GGA-PBEsol predicts that GaScMg [P6₃/mmc] has a formation energy of -0.47 eV per atom.
DFT-LDA predicts that MgHgZn2Te2Se2 [C2] (remark: doubtful: it includes the strain energy of another functional's geometry) has a formation energy of -0.53 eV per atom.
HSE predicts that PtScY [P-62m] (remark: doubtful: it includes the strain energy of another functional's geometry) has a formation energy of -1.09 eV per atom.
r²SCAN gives MnCo2Pd3Ni9 [Cm] (remark: doubtful: it includes the strain energy of another functional's geometry) a formation energy of 0.04 eV per atom.
r²SCAN gives UFeSi [Pnma] a formation energy of -0.26 eV per atom.
AM05 predicts that HgZnCd₄S₄Se₂ [Cm] (remark: doubtful: it includes the strain energy of another functional's geometry) has a formation energy of -0.52 eV per atom.
r²SCAN+SOC gives Pd7SnGe2 [I4/mmm] (remark: doubtful: it includes the strain energy of another functional's geometry) a formation energy of -0.49 eV per atom.
r²SCAN predicts that L12 PdCo₃ has a formation energy of 0.02 eV per atom.